Computed values

| formula | symmetry | method | result |
|---|---|---|---|
| Hf10Ga6N | P-31m | r2SCAN meta-GGA | electronic density of states near the Fermi level (within about 0.4 eV) 0.606 states/eV per atom |
| BaGe3Te4 | Pm | DFT (PBEsol) | atomic volume 30.0 Å³/atom |
| Tl3NbO4 | I-42m | r2SCAN meta-GGA | hole conductivity effective mass (directional harmonic mean) 0.941 m_0 |
| AgIr2Cu21 | P2/m | HSE06 hybrid DFT | atomic volume 12.4 Å³/atom |